According to GGA-PBE, Sc$_2$MoB$_6$ [R-3m] has a calculated E$_{gap}$ of 0.00 eV.

According to r²SCAN, Sr$_2$OsO$_5$ [C2/c] has a calculated E$_{gap}$ of 0.49 eV.